Simulation summary

crystal, case, method, density of states within about 0.2 eV of the Fermi level [states/eV per atom], mean Fermi velocity [10⁵ m/s]
L10 IrNb, -1.5% [100] uniaxial strain, HSE06 hybrid DFT, 0.663, 7.444